- Na2LiF3 (P-3m1), (10-10) surface, 11.0 Å film: WC EA 0.98 eV
- Cl2P2TiZr, gallium dopant on a titanium site (Ga_Ti) in a sheet, 1 in 6: r²SCAN+D3(BJ) (remark: doubtful) EA 6.02 eV
- 1T-hafnium disulphide (P-3m1, trigonal), ultrathin sheet, 5 layers: vdW-DF-cx EA 5.25 eV
- BrINbO (C2, monoclinic), ultrathin sheet, 1 layer: PBE+D2 EA 4.74 eV
- In6S2Se3Te, ultrathin sheet: DFT-PBE (remark: doubtful) EA 4.40 eV
- ordered In0.5Ga0.5P (Pmn21, orthorhombic), (100) surface plane, 4.0 Å film: DFT (LDA) EA 3.83 eV
- TlNaF2 (R-3m), (11-20) surface, 5.2 Å film: HSE06@PBE EA 2.17 eV
- S2Se2TeZn5 (Imm2, orthorhombic), (010) surface plane, 8.0 Å film: DFT (r2SCAN) EA 3.42 eV
- ordered Mo0.25W0.75S2, ultrathin sheet: DFT-PBE EA 4.04 eV
- bismuth iodide, ultrathin sheet: DFT-PBE EA 4.03 eV
- Ba2Cl2PRb (P-6m2, hexagonal), (11-20) surface plane, 6.7 Å film: DFT-PBE EA 2.04 eV
- PbBr2 (R-3m), sheet, 1 layer: DFT (LDA) EA 4.63 eV